With r2SCAN meta-GGA, we obtain for LaPtGeSi [Cmcm, No. 63] a volume of 20.4 Å³/atom. With r²SCAN+rVV10, we obtain for Ba7AuSb2O2 [I4/mmm, No. 139] a states at Fermi level with spin-orbit coupling of 0.10 per eV per atom.